Simulation summary

## Hf₆Mn₃NiIr₂ (space group Immm)
MACE-MPA-0 (machine-learned potential) results
VRH shear modulus G: 68.73 GPa
modulus of elasticity (Hill average): 180.6 GPa
largest normal-mode wavenumber at the simulation cell's Brillouin-zone center: 190.6 1/cm
energy of mixing ΔE_mix (reference states: Hf₂MnIr and Hf₂MnNi, both in space group Fm3̄m): 5.278 meV atom⁻¹
Poisson's ratio (Voigt–Reuss–Hill average): 0.314
longitudinal sound velocity v_l (polycrystalline): 4.235 km s⁻¹

## Li₅PO (space group P4/mmm)
PBEsol results
remark: doubtful: the cell is unstable against strain in DFT
elastic stiffness coefficient c11: 123.6 GPa
elastic stiffness coefficient c12: 17.34 GPa
elastic stiffness coefficient c13: 25.41 GPa
elastic stiffness coefficient c33: 99.62 GPa
elastic stiffness coefficient c44: -21.43 GPa

## Ta₃NbW₄ (space group Cmmm)
PBEsol results
bulk modulus K: 260 GPa

## HfNbSe₄ (space group P2/m)
optPBE-vdW results
volume per atom: 24.4 Å³ per atom

## Hg₄Si₃GeSe₄ (space group Cm)
HSE06 results
theoretical E_g: 0.00 eV

## MgYCu₂ (space group P4/mmm), in the MgScCu₂ lattice
HSE06 results
density of states N(E) averaged over approximately E_F ± 0.2 eV: 0.456 states/eV per atom
average Fermi velocity: 6.062 10⁵ m/s

## LiRbK₂OI₂ (space group I4mm)
PBEsol0 results
theoretical E_g: 3.68 eV

## Al₃BAs₄ (space group R3m)
HSE06 results
theoretical E_g: 1.10 eV